First-principles data

HSE06-D3(BJ)//r2SCAN+rVV10 run on SnF4 (001), reaction Sn(OH)* + F* + H2O(g) → Sn(OH)2* + HF(g) at a top Sn atom (originally bonded to 6 F), surface unit cell of 1.65 nm² (remark: not checked against measurements) finished: reaction energy for uptake of the ligand = -0.11 eV
RPBE//r2SCAN+rVV10 run on bare rutile TiO2(110), reaction Ti(OiPr)3* + iPrOH(g) → Ti(OiPr)4* + H* (on O) at a top Ti atom (originally bonded to 5 O), 1.15 nm² cell (remark: not checked against measurements; a state may be metastable; crowded by its periodic images; sensitive to the slab's thickness) finished: reaction energy for uptake of the ligand = 0.56 eV